First-principles data

When Al2In3PSb4 (R3m) ((0001) biaxial strain, ε∥ = +3%, ε⊥ = 0) is calculated with hybrid DFT (HSE06), the calculated band gap is 0.2 eV.
When TaSnAsO6 (P312) is calculated with MACE-MPA-0 (machine-learned potential), the lowest optical phonon at the zone centre (negative if imaginary) is -134.6 cm⁻¹.